Calculated properties

DFT-r2SCAN gives MgZn2O3 [Immm] an energy relative to the Imm2 structure of 18.99 meV/atom. r2SCAN+D4 predicts that Al<sub>2</sub>SSe<sub>2</sub> [C2/m] (remark: doubtful: it includes the strain energy of another functional's geometry) has an energy relative to the Imm2 structure of 41.32 meV/atom.